Calculated properties

crystal  case  method  remark  Si–O_mol distance at the attacked Si [Å]
hydrogenated amorphous silicon carbonitride (SiCN:H) with 39% H (modelled as Si36N22C28H54)  reaction Si-CH3 + H2O → Si-OH + CH4 of one molecule with one Si-CH3 bond, at one 1.86 Å bond picked as typical, with the attacked Si bonded to 2 N and 2 C, and the leaving C to 3 H and 1 Si at angles of 110°, 110° and 113° to the bond, in the product  r2SCAN+rVV10  the glass is a bond-switching model  1.65